Simulation summary

compound, space group, theory, plasma frequency [eV], rms Fermi velocity ⟨v_F²⟩^(1/2) [×10⁵ m/s], interconnect figure of merit ρλ [×10⁻¹⁶ Ω m²], lowest plasma frequency ω_p [eV], largest principal value of ω_p [eV], product of bulk resistivity and mean free path (ρ_0λ) along the optimal axis [×10⁻¹⁶ Ω m²]
"silver(II,III) oxide", P2₁/c, r2SCAN, 1.78, 2.10, 35.5, 1.50, 2.01, 29.8